Calculated properties

Calculations on SnGe4Si7 (Cm) with PET-OMat-S (machine-learned potential) yield a bulk modulus K of 72 GPa.
With SevenNet-l3i5 (machine-learned potential), we obtain for Rb2Sn2AsBi (P3m1, No. 156) (cell parameters taken from Rb2Sn2SbBi) a bulk modulus K of 9 GPa.
Calculations on La2SiBr2 (P-3m1, No. 164) with rev-vdW-DF2 yield a bulk modulus K of 26 GPa.
With PET-MAD-S 1.6 (machine-learned potential), we obtain for bismuth antimonate (I41/amd, No. 141) a bulk modulus K of 109 GPa.
Calculations on Rb2SiSb2 (Ibam) with PBEsol yield a bulk modulus K of 17 GPa.
With PBEsol, we obtain for kotulskite (palladium monotelluride) (P63/mmc, No. 194) a bulk modulus K of 117 GPa.
With BEEF-vdW, we obtain for Ni5CuAl4 (P4/mmm) a bulk modulus K of 155 GPa.
Calculations on VMoP2 (P63/mmc, No. 194) with PET-OMat-S (machine-learned potential) yield a bulk modulus K of 184 GPa.
Calculations on Rh7Li (Fm-3m, No. 225) with GFN1-xTB (tight binding) yield a bulk modulus K of 188 GPa.
Calculations on Cu2MgSnS2Se2 (C2) with PET-OMAD-S (machine-learned potential) yield a bulk modulus K of 63 GPa.
Calculations on GdCuOSe (P4/nmm, No. 129) with SevenNet-0 (machine-learned potential) yield a bulk modulus K of 84 GPa.
Calculations on Rb2GeH5F (I4mm, No. 107) with HSE06 yield a bulk modulus K of 16 GPa.
With r2SCAN, we obtain for InAlN2 (Pmc21) a bulk modulus K of 173 GPa.
With PET-MAD-S 1.6 (machine-learned potential), we obtain for La4Cd4SiGe3 (C2) a bulk modulus K of 65 GPa.
With PET-OMat-S (machine-learned potential), we obtain for Ti5Ru3 (P4/mmm, No. 123) a bulk modulus K of 168 GPa.
Calculations on Ca2BiNbO6 (C2/m, No. 12) with PBEsol yield a bulk modulus K of 139 GPa.
With HISS, we obtain for LaMn2 (Fd-3m) (remark: not the ground state; doubtful) a bulk modulus K of 41 GPa.
With r2SCAN, we obtain for half-Heusler MgPtSn a bulk modulus K of 102 GPa.
Calculations on ScPd2Al3 (P6/mmm) with PET-OMat-S (machine-learned potential) yield a bulk modulus K of 117 GPa.
Calculations on MnNi2 (P21/m, No. 11) with MEAM (force field) yield a bulk modulus K of 177 GPa.
Calculations on MgNbCu2 (Fm-3m, No. 225) with PBEsol yield a bulk modulus K of 135 GPa.
With HSE06, we obtain for Ta4Mo2C3 (P3m1, No. 156) a bulk modulus K of 285 GPa.
With PBEsol, we obtain for Ba3Mg2Cu2Sb4 (P-3m1, No. 164) a bulk modulus K of 45 GPa.
With PET-OMat-S (machine-learned potential), we obtain for Pt5Pd (P4/mmm, No. 123) a bulk modulus K of 231 GPa.
Calculations on LaAu4Ag (F-43m, No. 216) with HSE06 yield a bulk modulus K of 109 GPa.
With MACE-MPA-0 (machine-learned potential), we obtain for FeRuCo16 (C2/m, No. 12) a bulk modulus K of 189 GPa.
With EAM (force field), we obtain for TiAu6Ag (C2/m, No. 12) a bulk modulus K of 148 GPa.
With PBEsol, we obtain for Ca3SeO6 (R-3, No. 148) a bulk modulus K of 120 GPa.
With MACE-MPA-0 (machine-learned potential), we obtain for HfTaAl (P63/mmc, No. 194) (cell parameters taken from HfZrAl) a bulk modulus K of 81 GPa.
With SevenNet-l3i5 (machine-learned potential), we obtain for LiFe2B2 (I4/mmm, No. 139) a bulk modulus K of 159 GPa.
Calculations on Lu2ScO2 (I4/mmm, No. 139) (cell parameters taken from Lu2BiO2) with r2SCAN (remark: doubtful: a control may not isolate what it is meant to, or may not be quite as described) yield a bulk modulus K of 45 GPa.
Calculations on Zr6RuRh (I4/mmm, No. 139) with r2SCAN yield a bulk modulus K of 122 GPa.